Computed values

Q: What does r2SCAN on HSE06 geometries give for the Ta_Ga defect in zinc-blende GaAs (charge 0, spin 1, about Td symmetry, nucleus: As with 3 Ga at 2.46 Å and 1 Ta at 2.52 Å, 2.52 Å from the atom with the most spin, mean of 4 alike) (remark: the isotropic part lacks core polarization; in a test radical the isotropic part was over 25% off the all-electron value)?
A: The ⁷⁵As isotropic hfcc is -36.4 MHz and the ⁷⁵As dipolar hyperfine coupling A_dip (A∥ = A_iso + 2A_dip) is -2.41 MHz.